DFT results

crystal & space group & functional & result \\
\hline
alpha-PtO2 & P-3m1 & r²SCAN+rVV10 & principal EFG component V$_{zz}$ at the O site -8.26 ×10²¹ V/m²; EFG asymmetry parameter η at the O site 0.00; absolute value of the nuclear quadrupole coupling constant of oxygen 5.11 MHz; highest zero-field quadrupole resonance frequency of the O nuclei 1.53 MHz \\
orthorhombic W$_3$O$_8$ & Pbam & r²SCAN+U & minimum tungsten–oxygen bond distance d$_{min}$ 1.80 angstrom \\
monoclinic Au$_2$InSn$_2$ & P2$_1$/m & r2SCAN meta-GGA & D(E$_F$) with spin-orbit interaction 0.40 per eV per atom \\
orthorhombic ScAgZn$_{14}$ & Amm2 & r2SCAN meta-GGA & volume per atom 15.2 A^3/atom \\
rhombohedral CaBiO$_3$ & R3 & r2SCAN meta-GGA & slope of E$_g$ versus pressure 29.4 meV/GPa; theoretical derivative of the band gap with respect to ln V -2.78 eV; theoretical rate of change of the minimum vertical gap with the natural logarithm of volume -3.24 eV; incompressibility K 94.5 GPa \\
AsN4S4F5 & P21/m & r²SCAN+rVV10 & electron mass 8° off the a-axis 1.1 m_e; conduction-band effective mass along b 2.7 m_e; electron mass 8° off the ab-plane normal 6.8 m_e \\
orthorhombic K$_2$InI$_3$ & Immm & r²SCAN+SOC & spin splitting of the valence band 0.00 meV; spin-splitting parameter α of the valence band 0.00 eV Å; spin-orbit-induced spin splitting in the conduction band 0.00 meV; spin-splitting parameter α of the conduction band 0.00 eV Å \\
tetragonal CoPt$_{12}$Zn$_3$ & P4/mmm & r2SCAN meta-GGA & net spin moment 0.00 μ_B/atom \\